Calculated properties

We ran HSE06 ΔSCF on r2SCAN+rVV10 geometries on a surface Zn atom (bonded to H and 3 O; 0.9 Å below the adsorbate-free surface's top heavy atom) beside the adsorbed product of the step SiH3* → SiH2* + H* (earlier: SiH3(NiPr2) dissociates at its bond to NiPr2) on bare w-ZnO(10-10) (coverage 0.75 per nm²) (remark: its lab check passed, but had no case like this; the product may have lower forms) and found that its ΔEB(Zn 2p3/2) relative to the substrate line is 0.56 eV.